HISS run on V_O defect in the interface region of a-La2O3 on a-SiO2, distance to interface 1 = 6.0 Å, in a-SiO2, Si coordination number 2 (remark: one site in one model; a metastable level in HSE06; the same calculation in HSE06 missed its lab check) finished: (+2/+1) charge transition level above the VBM of amorphous La2O3 = 1.08 eV, (+1/0) charge transition level above the VBM of amorphous La2O3 = 0.35 eV, (-1/-2) charge transition level above the VBM of amorphous La2O3 = 4.98 eV